Calculated properties

Crystal; Space group; System; Theory; Result
Pt5ZnP; P4/mmm; (111) surface; r2SCAN; surface energy 1.67 J/m2
KAu3In4; P4/mmm; -; r2SCAN; net magnetic moment 0.00 μB/atom
K3Au5In; Imma; (101) surface; r2SCAN; work function 2.61 eV
SrHf3N4; P6_3/mmc; -; r2SCAN; bulk modulus 213 GPa